Computed values

* a-InGaZnO₄ model prepared by cooling at 270 K/ps, Zn atom (bonded to 5 O; to 4 O without the defect; 3.49 Å from the defect) at interstitial H (charge -1; as a hydroxyl; nearest metals Zn at 2.5 Å, Ga at 2.8 Å, In at 2.9 Å, Zn at 3.0 Å and Ga at 3.1 Å): r²SCAN (remark: not checked against measurements; a learned potential made the glass; metals trap two of the electrons, and in HSE06 such forms are almost never as stable as charge +1; includes a lasting rearrangement of the glass; without the cell's charged background, about 0.2 eV higher per unit of positive charge; with the core hole its sign may differ) Zn 1s BE shift (initial state only) vs. mean Zn BE of the defect-free film -0.52 eV, change in the atom's initial-state Zn 1s binding energy on introducing the defect -0.75 eV